DFT results

crystal & space group & system & theory & remark & result \\
\hline
reaction Ru(EtCp)(dmpd)* → Ru(EtCp)* + dmpd* on Ru(0001) precovered with 1.3 (EtCp) per nm² & - & 1.59 nm² cell, dmpd: 2,4-dimethylpentadienyl & r2SCAN+rVV10//rev-vdW-DF2 & the same calculation in rev-vdW-DF2 missed its lab check on clean surfaces' barriers; only an estimate, as no saddle converged & E$_{TS}$ − E$_{IS}$, with the adsorbed reactant as initial state 2.31 eV; transition-state energy relative to the gas-phase reactant 0.79 eV \\
aqueous reaction Si(OH)2(OSiH3)(CH(CH3)2) + H2O → Si(OH)3(CH(CH3)2) + SiH3(OH) & - & 1 M undissociated species in pure water, implicit solvent only & LC-ωPBE-D3(BJ)/SMD//B3LYP-D4 & checked against only a few measurements & ΔG$_{rxn}$ at 25 °C 9.7 kJ mol⁻¹ \\
single antimony solute atom on a substitutional site 4.4 Å below the (111) surface of iridium & - & - & rev-vdW-DF2 & this method missed its lab check on pure metals & energy change on replacing one iridium atom with antimony drawn from gaseous SbH$_3$ less 3/2 H$_2$, the removed atom going to solid iridium -0.12 eV \\
the gas-phase reaction Ru(chd)(CO)2 + cyclo[NHSiH2NHSiH2] → RuH(cyclo[NSiH2NHSiH2])(chd)(CO)2 & - & second reactant: a molecular model of a silazane ring of two Si; surface modeled: silicon nitride; chd: 1,3-cyclohexadiene & ωB97X-D3(BJ) & a structure keeps a stray imaginary mode & r(H-N) for the reacting bond of reactant 2 1.00 angstrom; H–N Mayer bond order in the second reactant (reacting bond) 0.96 \\
the reaction SiCl3N(C(CH3)(NCH3))(CH3)* → SiCl2N(C(CH3)(NCH3))(CH3)* + Cl* on Ni/Si-terminated NiSi(111) & - & - & RPBE//rev-vdW-DF2 & - & transition-state energy relative to the gas-phase reactant 1.43 eV \\
diamond cubic Si & Fd-3m & Ga on Si's site next to a vacancy of Si, charge 0, spin 1/2, about Cs symmetry, nucleus: Si with 4 Si at 2.35 to 2.37 Å, 5.95 Å from the atom with the most spin, mean of 2 alike & HSE06 & the isotropic part lacks core polarization & isotropic HFCC of ²⁹Si -15.7 MHz; anisotropic ²⁹Si hyperfine constant b (A∥ = a + 2b) -3.16 MHz \\
a shorted capacitor of tetragonal (P4mm) BaTiO3 (001) between SrO-ended SrRuO3(001) electrodes & - & 17 cation planes thick, ending in TiO2, cubic perovskite SrRuO3 strained to fit the film, abrupt single-domain model, with Zr in place of all the outermost cations at its top interface, polarized toward the top interface, planes counted from the interface that the polarization points away from & r2SCAN+rVV10 & not checked against measurements & DOS(E$_F$) of cation plane 7 2.2e-06 per eV per cation; DOS(E$_F$) of cation plane 8 4.3e-08 per eV per cation; DOS(E$_F$) of cation plane 9 3.7e-07 per eV per cation; DOS(E$_F$) of cation plane 10 1.2e-08 per eV per cation; DOS(E$_F$) of cation plane 11 2.3e-06 per eV per cation; DOS(E$_F$) of cation plane 12 1.9e-07 per eV per cation \\
In-Ga-Zn oxide (amorphous, 1:3:2 metal atomic ratio) & - & O atom (bonded to 1 In, 2 Ga and 1 Zn; 3.34 Å from the defect) at an O vacancy holding two H (charge +2; as one H on metal and a hydroxyl; the missing O was bonded to 1 Ga and 3 Zn; nearest metals Ga at 1.7 Å, Zn at 2.1 Å, Zn at 2.2 Å, Zn at 2.7 Å and Ga at 3.0 Å) & HSE06 on r2SCAN geometries & such values missed their lab check; a learned potential made the glass; includes a lasting rearrangement of the glass & ¹⁷O quadrupolar coupling constant C_Q 3.79 MHz \\
amorphous Pt2Si & - & melt-quenched, atoms at rest & r2SCAN + Kubo-Greenwood on PBEsol geometries & this method missed its lab check on glasses; even the perfect host changes shape in PBEsol, so it may not keep this structure; a learned potential made the glass & residual (temperature-independent) part of the resistivity 157 μΩ-cm \\
AlN(0001) with its top Al layer fully capped by NH$_2$ and NH$_3$ in a 3:1 ratio & - & Si atom (in Cl5Si2; bonded to 3 Cl and Si) of reacted Si2Cl6 (split into Cl5H2NSi2 (with NH2 from the slab, with no bond to the surface) and Cl (on Al)), surface concentration Γ = 1.00 nm⁻² & HSE06 ΔSCF on r2SCAN+rVV10 geometries & its lab check passed, but had no case like this; the slab has an unscreened polarization field; the slab's own field lowers the top's lines by roughly 0.55 eV against the substrate's; other products may be lower & Si 2p3/2 core-electron binding energy (CEBE) from the adsorbate-free substrate's vacuum level on a scale anchored to one measured line 107.45 eV \\
ZrSi2-type LuGe$_2$ & - & - & PBEsol & not checked against measurements & specific Sharvin conductance, (001) plane 0.712 ×10¹⁵ S/m²; specific Sharvin conductance, (100) plane 0.584 ×10¹⁵ S/m²; specific Sharvin conductance, (010) plane 0.447 ×10¹⁵ S/m²; specific Sharvin conductance, (110) plane 0.578 ×10¹⁵ S/m²; specific Sharvin conductance, (101) plane 0.629 ×10¹⁵ S/m²; specific Sharvin conductance, (011) plane 0.706 ×10¹⁵ S/m² \\
m-HfO$_2$($\bar{1}$11) with surface hydroxyls present as bridging OH (2.3 nm⁻²) and terminal OH (2.3 nm⁻²) & - & reaction O-H* + Hf(NMe2)4 → O-Hf(NMe2)3* + HNMe2 (Hf(NMe2)4 = tetrakis(dimethylamido)hafnium), cell footprint 1.31 nm², gas pressure set to 10 Pa & transition-state theory on ωB97M-V//r2SCAN+rVV10 & r2SCAN+rVV10 missed its lab check on sticking probabilities & log10 of the net rate per site in s⁻¹ at 150 °C, ignoring competing reactions 4.1; log10 of the net rate per site in s⁻¹ at 250 °C, ignoring competing reactions 4.1; log10 of the net rate per site in s⁻¹ at 350 °C, ignoring competing reactions 4.0; log10 of the net rate per site in s⁻¹ at 450 °C, ignoring competing reactions 4.0 \\
isolated neutral Sc–Xe atom pair & - & lowest-energy electronic state found & scalar-relativistic r2SCAN & - & relative energy E$_{rel}$ of the second-lowest vs. the lowest electronic configuration found at 1.3 Å 0.11 eV; relative energy E$_{rel}$ of the second-lowest vs. the lowest electronic configuration found at 1.4 Å 0.14 eV; relative energy E$_{rel}$ of the second-lowest vs. the lowest electronic configuration found at 1.5 Å 0.25 eV; relative energy E$_{rel}$ of the second-lowest vs. the lowest electronic configuration found at 1.6 Å 0.29 eV; relative energy E$_{rel}$ of the second-lowest vs. the lowest electronic configuration found at 1.8 Å 0.15 eV; relative energy E$_{rel}$ of the second-lowest vs. the lowest electronic configuration found at 2 Å 0.03 eV \\
In-Ga-Zn oxide (amorphous, 5:1:6 metal atomic ratio) & - & Zn atom (bonded to 4 O at 1.94 to 2.12 Å), undefected host, quenched structure no. 2 & r2SCAN with semicore states & such values missed their lab check; a learned potential made the glass; the sign means little, as η is near 1 & C_Q (e²qQ/h) of ⁶⁷Zn 28.6 MHz \\
Fd-3m Ge with [C_Ge] = 1.4×10²¹ cm⁻³ (3.12% of lattice sites) & - & periodic dopants in the neutral charge state, undoped r2SCAN lattice vectors, spin-orbit effects omitted, bottom of the conduction band taken at L & HSE06 on r2SCAN geometries & not checked against measurements & electron–dopant scattering potential (rms matrix element × cell volume) for states 1.11 Å⁻¹ apart and 0.03 eV from the band edge 72 eV Å³ \\
the gas-phase reaction Ga(NMe2)2(OH) → Ga(NMe2)2 + OH & - & - & PBE0-D3(BJ) & not checked against measurements & bond dissociation enthalpy, ΔH_298 419.9 kJ mol⁻¹; entropy of reaction at 298 K and 1 bar 150 J/(mol K) \\
non-crystalline InGaZnO$_4$ & - & O atom (neighbours Ga at 1.85 Å (which has 4 O), Ga at 1.86 Å (4 O), Zn at 2.00 Å (4 O); 2.83 Å from the defect) at an O vacancy (charge +2; the missing O was bonded to 1 In and 2 Ga; nearest metals In at 2.1 Å, Ga at 2.6 Å, Ga at 2.7 Å, Ga at 2.8 Å and Zn at 3.0 Å) & LAK with a full core hole on r2SCAN geometries & such values missed their lab check; a learned potential made the glass; includes a lasting rearrangement of the glass & O K-edge XANES onset shift (same atom, with defect minus without) -0.47 eV; O K-edge absorption centroid shift relative to the same atom without the defect -0.16 eV \\
a-InGaO (In:Ga = 3:1) & - & O atom (neighbours In at 2.11 Å (which has 5 O), In at 2.12 Å (6 O), In at 2.21 Å (6 O), In at 2.45 Å (6 O)), defect-free, melt-quenched sample 2, broadened by 1 eV, energy scale aligned to the experimental peak of ZnO & r2SCAN with a full core hole & not checked against measurements; a learned potential made the glass & O K-edge XAS peak cross-section (1st of 2 peaks) 1.28 Mb; maximum cross-section σ$_{max}$ of O K-edge absorption peak 2 of 2 1.00 Mb \\
free-standing monolayer h-BN with a four-atom hole (one N and its three neighbours) whose 6 rim atoms each carry one H, plus one adsorbed Na atom & - & - & rev-vdW-DF2 on r2SCAN+rVV10 geometries & not checked against measurements & trans-sheet penetration energy barrier measured from the as-landed position 1.24 eV \\
wurtzite ZnO & - & ($\mathrm{V_{Zn}}$ + $\mathrm{N_{O}}$) complex, charge 0, spin 1/2, about C1 symmetry, nucleus: Zn with 4 O at 1.94 to 2.06 Å, 2.89 Å from the atom with the most spin & r2SCAN on HSE06 geometries & this charge is never the stable one & ⁶⁷Zn quadrupolar coupling constant C$_Q$ 20.3 MHz; net unpaired spin inside the atomic Voronoi polyhedron 0.005 electrons \\
Si2H6 adsorbed on Mo(111) & - & - & optB88-vdW//rev-vdW-DF2 & the same calculation in rev-vdW-DF2 missed its lab check on binding energies; some starts fell apart, so it may be short-lived & harmonic Gibbs free energy of adsorption at 10 Pa and 200 °C -0.68 eV; harmonic Gibbs free energy of adsorption at 10 Pa and 300 °C -0.42 eV; harmonic Gibbs free energy of adsorption at 10 Pa and 400 °C -0.16 eV \\
gaseous GaH(OH)2⁺ & - & doublet, cation of: hydridodihydroxogallium & ωB97X-D3(BJ) & - & q$_{Hirshfeld}$(Ga) 0.86 e; Hirshfeld partial charge on the terminal hydrogen bound to the central gallium 0.01 e; sum of the O and H Hirshfeld charges in each hydroxo ligand 0.06 e; Hirshfeld N$_α$ − N$_β$ for the Ga atom 0.00; unpaired spin population on the terminal H of the central Ga from Hirshfeld analysis -0.01; sum of the O and H Hirshfeld spin populations in each hydroxo ligand 0.50 \\
trifluoroacetylacetone (enol) adsorbed on hydroxylated anatase TiO2(001), with 4.7 terminal OH per nm² & - & not dissociated, surface concentration 0.78E14 cm-2 & RPBE-D3//r2SCAN+rVV10 & not checked against measurements; the real surface's reconstruction is left out & energy of adsorption, negative when adsorption is favorable -0.61 eV \\
gaseous W(OMe)2⁻ & - & quartet, anion of: dimethoxotungsten & ωB97X-D3(BJ) & the ion is at best metastable & W(center)–O(ligand) distance 1.963 angstrom; ∠O–W–O 174 degrees \\
gaseous ZrOBr2 & - & name: dibromooxozirconium & ωB97M-V without VV10//ωB97X-D3(BJ) & not checked against measurements & average static electronic dipole polarizability 12.4 Å³ \\
Si–Ge bond oxidation in Si(GeH$_3$)$_2$(OH)-GeH$_3$ (SiGe cluster model) by aqueous H$_2$O$_2$ & - & stepwise oxidation mechanism, 3 additional explicit waters, etchant concentration 1 mol/L & ωB97M-V/SMD//B3LYP-D4 & this method missed its lab check; the change with temperature is unreliable; ωB97M-V's barriers for Ge and SiGe are far above those from measured etch rates & Gibbs free energy barrier at 80 °C (largest rise from the reactants or any preceding minimum) 101.7 kJ mol⁻¹; common logarithm of the transition-state theory (TST) rate per bond per second in 1 molar etchant at 80 °C -2.2 \\
Si2N2O & Cmc21 & Al on Si's site next to Al on Si's site, charge -1, C1 symmetry, atom: the defect's Al, with 1 O and 3 N as neighbours & r2SCAN & - & highest single-atom vibrational wavenumber with all other atoms frozen 592 cm⁻¹; Einstein-oscillator wavenumber ν̃_E for one atom vibrating along its second-stiffest axis in an otherwise rigid lattice 526 cm⁻¹; lowest vibrational wavenumber from the single-atom partial Hessian (all other atoms frozen) 448 cm⁻¹ \\
SrPtSn & Pnma & r2SCAN-optimized geometry with lattice parameters b < a < c & r2SCAN with spin–orbit coupling & - & specific Sharvin conductance, (001) plane 0.286 ×10¹⁵ S/m²; specific Sharvin conductance, (100) plane 0.241 ×10¹⁵ S/m²; specific Sharvin conductance, (010) plane 0.341 ×10¹⁵ S/m²; specific Sharvin conductance, (110) plane 0.319 ×10¹⁵ S/m²; specific Sharvin conductance, (101) plane 0.278 ×10¹⁵ S/m²; specific Sharvin conductance, (011) plane 0.341 ×10¹⁵ S/m² \\
Σ7 (321)[-111] symmetric tilt grain boundary in rock-salt TaC & - & - & r2SCAN & not checked against measurements & ideal fracture energy referenced to plain, relaxed crystal surfaces 4.30 J/m2; single-crystal cleavage work parallel to the boundary planes 6.76 J/m2 \\
gaseous BHBr & - & name: bromohydridoboron & binary-encounter-Bethe (BEB) theory on Hartree-Fock orbitals with an ωB97M-V threshold & not checked against measurements & peak electron-impact total ionization cross section (TICS) 6.41 Å²; electron energy at the peak of the ionisation cross section 62 eV \\
dissociation of adsorbed RhCl(CO)$_2$ into adsorbed Rh(CO)$_2$ and Cl on O-precovered Rh(111) (6.0 O atoms per nm²) & - & 1.01 nm² surface supercell & harmonic transition-state theory on RPBE//rev-vdW-DF2 & the barrier may be too high, as the path starts above the reactants' lowest state; the layer rearranges into a higher form than its reference, and a lower one may exist; may be too fast, as any rise to the separated fragments isn't counted & log10(k$_1$/s⁻¹), forward step, T = 200 °C 5.0; log10(k$_1$/s⁻¹), forward step, T = 300 °C 6.4; log10(k$_1$/s⁻¹), forward step, T = 400 °C 7.4; log10 γ (reaction probability per gas-phase collision with the surface, no blocking by the layer, 300 °C) -3.3 \\
Si-terminated C54-TiSi$_2$(111) with one Ti atom 4.7 Å below the surface replaced by Pd & - & crystal axes a, b, c in order of increasing length & r2SCAN+rVV10 on rescaled rev-vdW-DF2 geometries & the same calculation in rev-vdW-DF2 missed its lab check on pure metals; the clean surface is partly reconstructed & Pd-for-Ti substitution energy vs. solid palladium and titanium 1.81 eV \\